Simulation summary

At the r2SCAN, for the best-conducting or the mean polarisation level, tetragonal K3Ba5Cu10Te16 (P4mm) (wavelength: 555, thickness: 200) shows a lowest plasmon energy for the electric field along the most conductive direction or averaged over directions of 1.73 eV.
At the r2SCAN+rVV10, for the best-conducting or the mean polarisation level, hexagonal Pd3PbBi (P-6m2) shows a lowest plasmon energy for the electric field along the most conductive direction or averaged over directions of 11.07 eV.
According to r2SCAN+rVV10, for the best-conducting or the mean polarisation, Na5InS2 (P4/nmm) has a lowest plasmon energy for the electric field along the most conductive direction or averaged over directions of 2.52 eV.
At the r2SCAN, for the best-conducting or the mean polarisation level, YPt2Ga2 (I4/mmm) shows a lowest plasmon energy for the electric field along the most conductive direction or averaged over directions of 14.19 eV.
According to r2SCAN, for the best-conducting or the mean polarisation, cubic MgPd2Al (Fm-3m) (wavelength: 850, thickness: 10) (remark: above a zero of ε1 at 2.81 eV that is too damped to count) has a lowest plasmon energy for the electric field along the most conductive direction or averaged over directions of 15.93 eV.
At the r2SCAN, for the best-conducting or the mean polarisation level, trigonal Ta3Al5C2 (P-3m1) shows a lowest plasmon energy for the electric field along the most conductive direction or averaged over directions of 19.29 eV.
At the r2SCAN+rVV10, for the best-conducting or the mean polarisation level, tetragonal CsTlPo4 (P4/mmm) shows a lowest plasmon energy for the electric field along the most conductive direction or averaged over directions of 5.22 eV.
At the r2SCAN+rVV10, for the best-conducting or the mean polarisation level, rhombohedral NaC8 (R3m) shows a lowest plasmon energy for the electric field along the most conductive direction or averaged over directions of 2.36 eV.
At the r2SCAN, for the best-conducting or the mean polarisation level, pyrite-type NiAs2 (Pa-3) shows a lowest plasmon energy for the electric field along the most conductive direction or averaged over directions of 20.65 eV.
At the r2SCAN, for the best-conducting or the mean polarisation level, rhombohedral Li3Al2 (R-3m) shows a lowest plasmon energy for the electric field along the most conductive direction or averaged over directions of 1.21 eV.
According to r2SCAN, for the best-conducting or the mean polarisation, tetragonal K2Pt2B (I4cm) has a lowest plasmon energy for the electric field along the most conductive direction or averaged over directions of 1.09 eV.
According to r2SCAN+rVV10, for the best-conducting or the mean polarisation, orthorhombic ordered Rb0.5K0.5Au2 (Cmcm) has a lowest plasmon energy for the electric field along the most conductive direction or averaged over directions of 6.45 eV.
At the PBEsol, for the best-conducting or the mean polarisation level, hexagonal sodium auride (P6_3/mmc) (wavelength: 633, thickness: 10) shows a lowest plasmon energy for the electric field along the most conductive direction or averaged over directions of 6.55 eV.
According to r2SCAN+rVV10, for the best-conducting or the mean polarisation, monoclinic barium diazenide (C2/c) (wavelength: 633, thickness: 10) has a lowest plasmon energy for the electric field along the most conductive direction or averaged over directions of 2.68 eV.
At the r2SCAN+rVV10, for the best-conducting or the mean polarisation level, CuSe (P-6m2) shows a lowest plasmon energy for the electric field along the most conductive direction or averaged over directions of 1.57 eV.
At the r2SCAN+rVV10, for the best-conducting or the mean polarisation level, Tl2HgGaTe5 (Imm2) shows a lowest plasmon energy for the electric field along the most conductive direction or averaged over directions of 1.65 eV.
At the r2SCAN, for the best-conducting or the mean polarisation level, tetragonal Y2BiTh2O6 (I4/mmm) shows a lowest plasmon energy for the electric field along the most conductive direction or averaged over directions of 1.82 eV.
According to r2SCAN, for the best-conducting or the mean polarisation, trigonal ordered Ba1.5Sr0.5Ir (P-3m1) (remark: above a zero of ε1 at 0.81 eV that is too damped to count) has a lowest plasmon energy for the electric field along the most conductive direction or averaged over directions of 8.43 eV.
At the r2SCAN, for the best-conducting or the mean polarisation level, Na8Ga26N25 (P3m1) (wavelength: 1064, thickness: 10) shows a lowest plasmon energy for the electric field along the most conductive direction or averaged over directions of 1.93 eV.
At the r2SCAN, for the best-conducting or the mean polarisation level, tetragonal ThRh2Si2 (I4/mmm) shows a lowest plasmon energy for the electric field along the most conductive direction or averaged over directions of 16.58 eV.
According to PBE, for the best-conducting or the mean polarisation, SrYSn6 (P4/mmm) (wavelength: 633, thickness: 10) has a lowest plasmon energy for the electric field along the most conductive direction or averaged over directions of 12.95 eV.
At the r2SCAN, for the best-conducting or the mean polarisation level, Ca2Pd (Pnma) (wavelength: 300, thickness: 10) shows a lowest plasmon energy for the electric field along the most conductive direction or averaged over directions of 9.14 eV.
At the PBEsol, for the best-conducting or the mean polarisation level, tetragonal SrGa3Ge (I4mm) (wavelength: 800, thickness: 10) shows a lowest plasmon energy for the electric field along the most conductive direction or averaged over directions of 12.72 eV.
According to r2SCAN, for the best-conducting or the mean polarisation, trigonal LiCuAl2 (P-3m1) (remark: above a zero of ε1 at 1.69 eV that is too damped to count) has a lowest plasmon energy for the electric field along the most conductive direction or averaged over directions of 15.31 eV.